Beryllium diffusion by exchange with a vacancy in RuSi (space group No. 221) (on Si's site, paired with a vacancy of Si) was studied in PBEsol on r2SCAN geometries (remark: the same calculation in r2SCAN missed its lab check; may not be converged with the cell's size), where its activation energy of diffusion at a fixed vacancy concentration equals 2.37 eV.